Calculated properties

When Co6MnV in P-6m2, hexagonal is calculated with PBEsol, the calculated bandgap energy is 0.00 eV.
We ran HSE06 on KRbH2S2O6 in P1, triclinic (+3% [001] uniaxial strain) and found that its calculated bandgap energy is 6.43 eV.
We ran HSE06 on Pb2AgLiS3 in Cm, monoclinic (fixed NaLiPb2S3 cell) and found that its calculated bandgap energy is 1.62 eV.
When Pb3SeTe2 in I4/mmm, tetragonal (P = 3 GPa) is calculated with HSE06, the calculated bandgap energy is 0.69 eV.